Simulation summary

Q: What does transition-state theory on RPBE give for a single Rh adatom on a pseudomorphic Rh monolayer on Cu(111) (remark: not checked against measurements; the program warned about an electronic state; the added element's arrangement is assumed; the prefactor is assumed, and may be tenfold off; only a scale, as the barrier is under 3 kT)?
A: The site-to-site jump frequency per path along the easiest direction at 250 °C is 5.6e+11 s⁻¹ and the site-to-site jump frequency per path along the easiest direction at 400 °C is 1.4e+12 s⁻¹.

Task: estimate the rev-vdW-DF2//r2SCAN+rVV10 result for SiMe4 adsorbed on amorphous SiO2 with 4.1 OH per nm² (coverage 0.69 × 10¹⁴ cm⁻², molecular state) (remark: the same calculation in r2SCAN+rVV10 missed its lab check; one small patch, and a learned potential made the glass; the surface is metastable, as it has a lower form).
Answer: adsorption energy, negative when adsorption is favourable -0.57 eV

Task: estimate the PBE0-D3(BJ) result for gaseous [Re(CO)5]2.
Answer: molecular dipole moment 0.00 D, highest occupied molecular orbital (HOMO) energy -7.10 eV, calculated energy difference between the LUMO and the HOMO 5.01 eV, zero-point energy (ZPE) 228.0 kJ mol⁻¹, S° at T = 298 K 678 J/(mol K) and wavenumber of the strongest IR-active mode in the harmonic approximation 2118 1/cm

Q: What does r2SCAN+SOC + Boltzmann transport with a constant mean free path give for PbTa3S6 in P63/mcm (r2SCAN structure) (remark: the same calculation in r2SCAN missed its lab check; so anisotropic that a polycrystal's value can lie far from the mean)?
A: The 295 K Hall concentration (unsigned, from the mean Hall coefficient) is 0.518 ×10²² cm⁻³ and the Hall mobility per nm of mean free path at 295 K is 3.05 cm2/V·s.

Q: What does r2SCAN meta-GGA give for Ni migration by the interstitial mechanism in diamond-cubic Ge in Fd-3m (path: the lowest for long-range travel, charge 0) (remark: an unconfirmed saddle; this method missed its lab check)?
A: The ΔV$_m$ (> 0 if the migration barrier rises under compression) is -2.6 Å^3, the biaxial strain sensitivity of the activation energy for migration, (001) plane, tension positive, signed minimum over orientations is 11 meV/%, the rate of change of the diffusion barrier with equibiaxial tensile strain in the (001) plane, highest value over orientations is 23 meV/%, the minimum strain derivative of the migration barrier over orientations, uniaxial stress along [110] (tensile strain positive) is 1 meV/% and the max. dE_m/dε over orientations (uniaxial stress ∥ [110], tensile ε > 0) is 22 meV/%.

Q: What does ωB97M-V//ωB97X-D3(BJ) give for the gas-phase dissociation SnMe3(NMe2)⁻ → SnMe2(NMe2)⁻ + CH3 (remark: not checked against measurements; the ion is at best metastable)?
A: The energy of dissociation at 0 K is 0.63 eV.

Q: What does DFT-LDA give for La-substituted rutile TiO$_2$ (8-f.u. supercell, 2 La_Ti, 1 oxygen vacancy) (most stable candidate in the search, (101) layer of P1 symmetry locked in plane to the MoO$_2$ lattice, rutile prototype axes) (remark: the same calculation in PBEsol on the r2SCAN+rVV10 structure missed its lab check; the rutile cell is probably only metastable; the rutile cell is partly reconstructed; for one orientation of the dopants)?
A: The a-axis high-frequency permittivity ε$_∞$ is 5.14, the relative permittivity at optical frequencies for E ∥ b is 5.15 and the c-axis electronic dielectric constant is 5.52.

Task: estimate the PBE0-D3(BJ)//ωB97X-D3(BJ) result for the gas-phase proton-transfer reaction MoO$_2$I$_2$ + CH$_3$OH → MoO$_2$(CH$_3$O)I + HI (remark: the same calculation in ωB97M-V missed its lab check on transition metals' reaction enthalpies).
Answer: enthalpy of reaction at 298 K 11.8 kJ mol⁻¹

Q: What does a collision-limit estimate on ωB97M-V//PBE0-D3(BJ) give for the gas-phase reaction Si(OH)(OMe)3 → Si(OH)(OMe)2 + OMe (remark: not checked against measurements)?
A: The upper limit of log10 k∞ (k∞ in s⁻¹) at 200 °C is -37.7, the upper limit of log10 k∞ (k∞ in s⁻¹) at 300 °C is -27.7 and the upper limit of log10 k∞ (k∞ in s⁻¹) at 400 °C is -20.7.

Q: What does r2SCAN+rVV10 give for MgCp2 adsorbed on hydroxylated monoclinic HfO2(-111), with 2.3 terminal OH, 2.3 bridging OH and 2.3 H2O per nm² (coverage 0.76 × 10¹⁴ cm⁻², molecular state) (remark: partly dissociated, with a bond stretched by over 18%; a bond of the surface opens)?
A: The adsorbate charge state from Bader charge analysis (net charge, electron gain negative) is 0.15 e and the change in vacuum level on adsorption is 0.28 eV.

Task: estimate the r2SCAN meta-GGA result for Ge_W at the unstable stacking fault along the 1/2[1$\bar{1}$1] slip path on (110) in cubic W in Im$\bar{3}$m, #229.
Answer: Q$_{Bader}$(Ge), site nearest the fault plane -0.48 e, d$_{NN}$(Ge), site closest to fault plane 2.718 Å, Bader charge of Ge far from the fault -0.43 e, shortest interatomic distance to Ge at a site far from the fault 2.765 Å and defect relaxation volume away from the fault, in the bulk-like region -1.5 Å^3

Q: What does rev-vdW-DF2//r2SCAN+rVV10 give for the reaction N-H* + GeCl4 → N-GeCl3* + HCl on amorphous Si$_2$N$_2$O surface model with NH$_2$, OH and NH groups at respective areal densities of 1.7, 3.4 and 3.4 nm⁻² (1.18 nm² supercell) (remark: r2SCAN+rVV10 missed its lab check on barriers; includes a surface proton's move; its edge-sharing tetrahedra may be unusually reactive; one patch of a glass that a learned potential made; the slab has a lower form)?
A: The activation energy E$_a$ referenced to the adsorbed state is 0.69 eV.